* chalcopyrite GaCuSe2, point defect Te_Ga, 1 of 8 replaced: GGA-PBEsol calculated energy gap between occupied and unoccupied states 0.000 eV
* Mo3Te4 [R-3]: HSE12s (remark: doubtful) calculated energy gap between occupied and unoccupied states 0.112 eV
* tetragonal GaIn3As4 [P-4m2], point defect Ge_In (site 3 of 3), 1 of 12 replaced: r²SCAN+D3(BJ) calculated energy gap between occupied and unoccupied states 0.000 eV
* γ-Y2Si2O7, point defect Ti_Y, 1 of 8 replaced: HSE calculated energy gap between occupied and unoccupied states 3.272 eV, total magnetic moment per cell 1 Bohr magnetons, maximum local spin moment 0.899 Bohr magnetons
* antiperovskite SnSr3O, point defect F_O, 1 of 7 replaced: HSE calculated energy gap between occupied and unoccupied states 0.000 eV
* cubic InTi3N [Pm-3m]: HSE06+SOC calculated energy gap between occupied and unoccupied states 0.000 eV
* trigonal InSc3Y2N6 [P3m1], point defect P_N (site 2 of 6), 1 of 18 replaced: LDA calculated energy gap between occupied and unoccupied states 0.172 eV
* SbSe2, point defect Si_Sb in a sheet, 1 of 12 replaced: TASK calculated energy gap between occupied and unoccupied states 0.000 eV
* monoclinic AlGa7N5P3 [Pm], neutral point defect V_Ga (site 1 of 7), periodic cell with 32 atoms: HSE (remark: doubtful: the moment doesn't fit the electron count, so bands are partly filled on this k-mesh) calculated energy gap between occupied and unoccupied states 0.000 eV, total magnetic moment per cell 0.750 Bohr magnetons, maximum local spin moment 0.404 Bohr magnetons
* orthorhombic Sn3Pb5Te8 [Cmmm], neutral point defect V_Pb (site 1 of 3), periodic cell with 32 atoms: r²SCAN calculated energy gap between occupied and unoccupied states 0.000 eV, calculated max. energy gap near EF 0.201 eV
* orthorhombic Zr2BrCl5 [Amm2], point defect Se_Cl (site 1 of 3), 1 of 20 replaced: TASK (remark: doubtful: a missing or small moment may come from starting with too little spin, or none) calculated energy gap between occupied and unoccupied states 0.000 eV
* trigonal BiSb23Te24 [P3m1]: r²SCAN+D3(BJ) calculated energy gap between occupied and unoccupied states 0.000 eV